Simulation summary

Ga4TeSe3 (Pmn21), Ge substituting for Ga (site 3 of 4), 1 in 16 by HSE06+D3(BJ) -> calculated E_gap (HOMO-LUMO) 0.000 eV
silicon diselenide (No. 14), point defect Ir_Si (site 2 of 2), sublattice concentration 1/8 by r²SCAN+D3(BJ) -> calculated E_gap (HOMO-LUMO) 0.142 eV
InAl2As2Sb (No. 156), point defect Zn_In (next to 1 As and 3 Sb), sublattice concentration 1/8 by LDA (remark: doubtful: the moment doesn't fit the electron count, so bands are partly filled on this k-mesh) -> calculated E_gap (HOMO-LUMO) 0.000 eV
InGaAlSb3 (Pm), Pb substituting for Al (site 2 of 2), 1 in 4 by AM05 -> calculated E_gap (HOMO-LUMO) 0.000 eV
Ge8SnSe7 (No. 1), widely separated impurity pair by r²SCAN+rVV10 -> calculated E_gap (HOMO-LUMO) 0.000 eV
Zn2In2S5 (No. 160), point defect P_S (next to 1 Zn), sublattice concentration 1/20 by LDA (remark: doubtful: the moment doesn't fit the electron count, so bands are partly filled on this k-mesh) -> calculated E_gap (HOMO-LUMO) 0.000 eV
Pb4Sn3S2Te5 (No. 1), point defect Al_Sn (next to 3 S and 3 Te), sublattice concentration 1/6 by PBEsol -> calculated E_gap (HOMO-LUMO) 0.000 eV
MgH6Cu3O6Cl2 (P-3m1), neutral Mg-on-Cu antisite, 36-atom cell by PBE0-1/3 -> calculated E_gap (HOMO-LUMO) 5.980 eV, total spin magnetic moment of the cell 5 μ_B, maximum site-projected spin moment 0.782 μ_B
Cu2ZnGeTe4 (I-42m) by HSE06 -> calculated E_gap (HOMO-LUMO) 0.532 eV
Hg6S5Te (No. 5), point defect Cl_S (site 3 of 3), sublattice concentration 1/15 by MVS -> calculated E_gap (HOMO-LUMO) 0.000 eV
Sn2TiO4 (P42/mbc), Cu substituting for Sn, 1 in 8 by DD-r²SCANH -> calculated E_gap (HOMO-LUMO) 0.000 eV
MgVO3 (No. 63) by HSE06 -> calculated E_gap (HOMO-LUMO) 4.030 eV, maximum site-projected spin moment 1.025 μ_B